First-principles data

We ran r²SCAN on the (110) facet of TaW2Mo (F-43m, no. 216) (slab thickness = 6.7 Å) and found that its mean distance to the nearest neighbour is 2.702 Å, its distance between the film's outermost nuclei is 4.521 Å and its shortest distance between two atoms is 2.663 Å.
We ran GGA-PBEsol on a thin (001)-oriented layer of WNiSi (≈10-Å-thick layer with the outermost W substituted by Mo, indices in the ordered crystal's lattice basis) and found that its density of states within about 0.2 eV of the Fermi level is 0.627 states/eV per atom.
We ran HISS on ZrTaC2 (P4/nmm, no. 129) and found that its theoretical band gap is 0.00 eV.
We ran GGA-PBEsol on the (010) surface of CoZnSn (Ama2) (8.1 Å film) and found that its work function is 4.45 eV.
We ran OFR2 on beta-MoGe2 and found that its density of states within about 0.4 eV of the Fermi level is 0.239 states/eV per atom.
When WTiSi2C4 (P3m1) is calculated with GGA-PBEsol, the density of states within about 0.4 eV of the Fermi level is 0.268 states/eV per atom.
We ran HSE12s on a sheet of CoCl3 (R-3) (2 layers) and found that its theoretical band gap is 3.76 eV.
When Ti2Te3 (C2/m) is calculated with HSE (remark: doubtful: it includes the strain energy of another functional's geometry), the formation energy is -0.79 eV/atom.
When the (110) facet of Mn2TiS4 (C2/m, no. 12) (slab thickness = 9.4 Å) is calculated with r²SCAN (remark: doubtful), the work function is 5.00 eV.
We ran Stillinger-Weber (force field) on Hg2ZnTe3 (Cc, no. 9) and found that its bulk modulus is 46 GPa.
We ran HSE on a thin (0001)-oriented layer of Ti3Mo2 (parent-cubic {111} orientation, thickness of about 9 Å, with replacement of the outermost titanium by manganese) and found that its theoretical band gap is 0.00 eV.
We ran r²SCAN on a neutral vanadium-site vacancy (v_V) in VTaO4 (C2/m, no. 12) (periodic cell with 36 atoms) and found that its net spin moment of the cell is 7 μB and its largest spin moment on one atom is 1.498 μB.
When a thin (11-20)-oriented layer of TiMoC (~8 Å thick, outermost Ti replaced by Al) is calculated with HSE, the density of states within about 0.2 eV of the Fermi level is 0.475 states/eV per atom.
We ran rVV10 on an Al substitutional on W (Al_W) in 2H-WTe2 (1 out of 8) (remark: doubtful) and found that its substitution energy is 1.43 eV.
When L12 Cu3Zn is calculated with BEEF-vdW, the density of states within about 0.4 eV of the Fermi level is 0.278 states/eV per atom.
We ran MACE-MPA-0 (machine-learned potential) on Rb2KAg3C6 (C2/m, no. 12) and found that its formation energy is 0.27 eV/atom.
When a Nb substitutional on Al (Nb_Al) in cubic AlAs (1 out of 27) is calculated with GGA-PBEsol, the theoretical gap between filled and empty levels is 0.080 eV.
When the (311) facet of Cu3Au-type MnNi3 (slab thickness = 4.2 Å) is calculated with HISS, the work function is 4.12 eV.
We ran rev-vdW-DF2 on an atomically thin sheet of Nb2Sn3S10 (C2/m, no. 12) (1L nanosheet) and found that its electron affinity is 5.71 eV.
We ran MS-PBEl on LaRuIrP2 (P4/nmm, no. 129) and found that its density of states within about 0.4 eV of the Fermi level is 0.356 states/eV per atom.
When ZrTe2 (C2/m) is calculated with r²SCAN+D3(BJ), the density of states within about 0.4 eV of the Fermi level is 0.243 states/eV per atom.
We ran r²SCAN+D3(BJ)-ATM on neutral Zn on the Mg site (Zn_Mg) in MgZn4 (C2/m, no. 12) (periodic cell with 30 atoms) and found that its density of states within about 0.4 eV of the Fermi level is 0.285 states/eV per atom.
When the (10-10) surface of K2Mg2Si2O7 (P-31m) (13.2 Å film) is calculated with GGA-PBEsol, the electron affinity is 0.81 eV.
When a Sn substitutional on Ga (Sn_Ga) in GaBPAs (R3m, no. 160) (1 in every 7, with -1.2% equibiaxial strain parallel to (0001) in the ordered crystal's frame) is calculated with LAK (remark: doubtful: it includes the strain energy of another functional's geometry), the substitution energy is 2.78 eV.